r2SCAN meta-GGA predicts that YNbB$_{4}$ (space group P6/mmm, no. 191) has a bulk modulus of 225 GPa.

r2SCAN meta-GGA predicts that Li$_{3}$Y$_{3}$W$_{2}$O$_{12}$ (space group Ia$\bar{3}$d, no. 230) has a V/N of 11.3 Å3/atom.

HSE06 hybrid DFT gives Nd$_{4}$O$_{5}$Se (space group P$\bar{3}$m1, no. 164) (remark: 4f levels left out) a calculated band gap of 3.27 eV.

HSE06 hybrid DFT gives Si$_{20}$BC$_{18}$N (space group Pmm2, no. 25) a calculated band gap of 1.77 eV.